Simulation summary

NiCo<sub>2</sub>Si<sub>6</sub> in I4/mmm, No. 139, neutral Si self-interstitial (Si<sub>i</sub>), 45-atom cell, from the pure elements / DFT-PBE / energy of formation: 2.6 eV
GeBi3SbSe7 in P3m1, neutral Sb interstitial, 36-atom cell, from the pure elements / DFT-PBE (remark: doubtful: it includes the strain energy of another functional's geometry) / energy of formation: 2.7 eV
Cd<sub>6</sub>SSe<sub>3</sub>Te<sub>2</sub> in P3m1, No. 156, neutral Te vacancy (V<sub>Te</sub>) (site 1 of 2), 36-atom cell, from the pure elements / DFT-r2SCAN / energy of formation: 2.4 eV
ordered Ge<sub>0.5</sub>Si<sub>0.5</sub>O<sub>2</sub> in P2<sub>1</sub>, No. 4, neutral interstitial F (F<sub>i</sub>), 24-atom cell, from the pure elements / PBEsol+D3(BJ) (remark: doubtful: it includes the strain energy of another functional's geometry) / energy of formation: -0.1 eV
Ga<sub>2</sub>BAs<sub>3</sub> in P3m1, No. 156, neutral B vacancy (V<sub>B</sub>), 24-atom cell, from the pure elements / DFT (LDA) (remark: doubtful: it includes the strain energy of another functional's geometry) / energy of formation: 0.4 eV
Mg2CdZn2O5 in Cm, neutral Cd interstitial, 30-atom cell, from the pure elements / DFT (LDA) (remark: doubtful: it includes the strain energy of another functional's geometry) / energy of formation: 2.2 eV
epsilon-triiron nitride, neutral Fe-on-N antisite defect (Fe<sub>N</sub>), 24-atom cell, N-rich / DFT-PBEsol / energy of formation: 4.9 eV
wurtzite AlN in P63mc, neutral Al vacancy, 36-atom cell, N-rich / DFT-r2SCAN (remark: doubtful) / energy of formation: 6.2 eV
Ti-Ta-Ag-Al compound TiTaAgAl3 in No. 38, neutral Ti(Ta) defect, relative to the pure elements, supercell of 36 atoms / DFT-PBE / energy of formation: -0.6 eV
C14 MoBe<sub>2</sub> in P6<sub>3</sub>/mmc, No. 194, neutral Mo-on-Be antisite defect (Mo<sub>Be</sub>) (site 1 of 2), 36-atom cell, Be-rich / DFT-PBEsol / energy of formation: 3.3 eV
PtSSe, neutral Se vacancy (V<sub>Se</sub>) in a sheet, 36-atom cell, from the pure elements / SevenNet-0 (machine-learned potential) / energy of formation: 0.3 eV
NbWSSe3 in P3m1, neutral S interstitial, 24-atom cell, from the pure elements / rVV10 (remark: doubtful: it includes the strain energy of another functional's geometry) / energy of formation: 2.7 eV
AgAu<sub>2</sub> in P-3m1, No. 164, neutral interstitial O (O<sub>i</sub>), 27-atom cell, Ag-rich / DFT (LDA) (remark: doubtful: it includes the strain energy of another functional's geometry) / energy of formation: 0.8 eV
Al<sub>3</sub>NiPd in P3m1, No. 156, neutral Al vacancy (V<sub>Al</sub>) (next to 6 Al, 3 Ni and 3 Pd), 30-atom cell, from the pure elements / MACE-MPA-0 (machine-learned potential) / energy of formation: 2.2 eV
AuIn2 in P4/nmm, neutral O interstitial, 24-atom cell, In-rich / DFT-PBE / energy of formation: -1.7 eV
SrPd3O4 in Pm-3n, neutral Sr vacancy, 32-atom cell, from the pure elements / DFT-r2SCAN / energy of formation: 7.4 eV
Ta<sub>3</sub>Ti<sub>3</sub>C<sub>4</sub>Si<sub>2</sub> in P3m1, No. 156, neutral C vacancy (V<sub>C</sub>) (site 3 of 4), 48-atom cell, from the pure elements / MACE-MPA-0 (machine-learned potential) / energy of formation: 2.2 eV
ZrHf<sub>2</sub>S<sub>6</sub>, neutral Hf vacancy (V<sub>Hf</sub>) in a sheet, 36-atom cell, from the pure elements / DFT-PBEsol (remark: doubtful: the cell's symmetry or starting geometry may have kept it from a lower structure) / energy of formation: 9.5 eV
ordered Sc<sub>0.875</sub>Al<sub>0.125</sub>N in C2/m, No. 12, neutral Sc vacancy (V<sub>Sc</sub>) (site 1 of 4), 32-atom cell, from the pure elements / RPBE (remark: doubtful: it includes the strain energy of another functional's geometry) / energy of formation: 8.7 eV
ordered Ge<sub>0.375</sub>Si<sub>0.625</sub> in C2/c, No. 15, neutral Ge-on-Si antisite defect (Ge<sub>Si</sub>) (site 3 of 3), 32-atom cell, Si-rich / DFT-PBEsol (remark: doubtful: it includes the strain energy of another functional's geometry) / energy of formation: -0.1 eV
AlNi<sub>2</sub>Ti in Fm-3m, No. 225, neutral Ni vacancy (V<sub>Ni</sub>), 32-atom cell, from the pure elements / DFT-PBEsol (remark: doubtful: it includes the strain energy of another functional's geometry) / energy of formation: 1.6 eV
TaNbP2 in Imm2, neutral Nb-on-P antisite (next to 2 Nb and 4 Ta), 36-atom cell, from the pure elements / DFT-PBE / energy of formation: 5.0 eV
matlockite-type BaFCl, neutral Ba vacancy (V<sub>Ba</sub>), 24-atom cell, from the pure elements / DFT-PBE (remark: doubtful: it includes the strain energy of another functional's geometry) / energy of formation: 11.2 eV
Ga8Se7S in P1, neutral Ga vacancy (site 1 of 8), 32-atom cell, from the pure elements / PBE+D3(BJ) / energy of formation: 2.2 eV